DFT results

| crystal | symmetry | method | remark | result |
|---|---|---|---|---|
| hexagonal PtSn(101̄0)/rhombohedral InSe(0001) Schottky contact | - | r2SCAN+rVV10 with HSE06 band edges | this method failed a lab check: a barrier's change between two metals on one substrate | electron barrier -0.0825 eV; hole barrier 1.21 eV |
| orthorhombic Sc₂S₃(001) on trigonal HfSe₂(0001) | - | r2SCAN+rVV10 with HSE06 band edges | - | valence offset (film less substrate) 0.160 eV; conduction offset (film less substrate) 1.09 eV |
| rhombohedral Y₂C(0001) grown on rhombohedral MoS₂(0001) | - | r2SCAN+rVV10 | this method failed a lab check: work of separation | work of separation 1.78 J/m² |
| cubic Au(111) grown on cubic Li₂Se(111) | - | r2SCAN+rVV10 | this method failed a lab check: work of separation | work of separation 0.672 J/m² |
| 1L MoTe₂ in contact with Mo(100) | - | r2SCAN+rVV10 | the sheet didn't stay whole | unrelaxed work of separation 2.43 J/m²; spacing 2.17 Å; work function of the contact 3.93 eV; change of vacuum level on adding the sheet 0.595 eV |
| Ga₀.₅In₀.₅P/In₀.₃₇₅Al₀.₀₆₂₅Ga₀.₅₆₂₅As₀.₁₂₅P₀.₈₇₅ interface on a (001) GaAs substrate | - | HSE06 with spin–orbit coupling | - | electron barrier from the first layer into the second 0.0470 eV; hole barrier from the first layer into the second -0.0697 eV; calculated first layer's gap 1.94 eV; calculated second layer's gap 1.92 eV |
| tetragonal Ta₂Ni(110) grown on hexagonal Na₃P(101̄0) | - | r2SCAN+rVV10 | this method failed a lab check: work of separation | work of separation 1.86 J/m² |
| ThCo₂As₂ | P4/nmm, #129 | r2SCAN | the magnetic order is undecided | net moment 0.00 μB/atom |
| PtS₂/W₀.₇₅Mo₀.₂₅Se₂ vdW heterojunction | - | r2SCAN+rVV10 with HSE06 band edges | - | electron barrier from the lower sheet into the upper -0.598 eV |
| Fm-3m Pd(111) on Pnma ScAlO3(100) | - | r2SCAN+rVV10 with HSE06 band edges | this method failed a lab check: a barrier's change between two metals on one substrate | electron barrier 2.97 eV; hole barrier 3.56 eV |
| cubic NbO(100) grown on orthorhombic Zn₂SnO₄(001) [spinel (100)] | - | r2SCAN+rVV10 | - | shortest distance across 2.09 Å; interface dipole -0.0822 eV |
| tetragonal TeO₂(100) on tetragonal La₂Pd₂O₅(111) | - | r2SCAN+rVV10 with HSE06 band edges | - | valence offset (film less substrate) -0.916 eV; conduction offset (film less substrate) 0.349 eV |
| cubic NiSi₂(111) grown on orthorhombic Zr₃AlN(001) | - | r2SCAN+rVV10 | - | work of separation 2.88 J/m²; shortest distance across 2.43 Å; contact potential 0.825 eV |
| hexagonal Tm(0001)/orthorhombic Ca₃SiO(110) Schottky contact | - | r2SCAN+rVV10 with HSE06 band edges | this method failed a lab check: a barrier's change between two metals on one substrate; 4f levels left out | electron barrier 0.885 eV; hole barrier -0.331 eV |
| orthorhombic Co₂Si(101) grown on cubic Ca₃PN(110) | - | r2SCAN+rVV10 | - | shortest distance across 1.72 Å; interface dipole 2.84 eV |
| Rh₃Au–a-SiO₂ interface | - | r2SCAN with HSE06 band edges | a learned potential made the glass; doubtful | hole barrier 4.46 eV |